{"compound": "monoclinic Cl₄InMnTl", "space_group": "#11", "method": "r2SCAN+U+rVV10", "field gradient Vzz (In) [×10²¹ V/m²]": -2.48, "field gradient's asymmetry (In)": 0.23, "quadrupole coupling size (In) [MHz]": 46.3, "highest NQR line (In) [MHz]": 7.69}